Pb3SnSeTe3 in No. 123, -1% uniaxial deformation along [110] by GGA-PBEsol -> E_strain 1.460 meV per atom, σ_uniaxial (tensile > 0) -1.416 GPa
ZnMnTe2 in No. 47, (010)-plane biaxial strain: +2.25% by HSE06 -> total magnetic moment per atom 0.00 Bohr magnetons per atom
B20 nickel monosilicide in No. 198, +2% uniaxial deformation along [001] by GGA-PBEsol -> D(E) averaged from about 0.2 eV below to about 0.2 eV above EF 0.331 states/eV per atom, E_strain 1.332 meV per atom, σ_uniaxial (tensile > 0) 1.786 GPa
IrNiCuAl3 in No. 63 by SevenNet-0 (machine-learned potential) -> minimum optical phonon frequency ω_min at the Γ point (imaginary modes negative) -54.58 cm^-1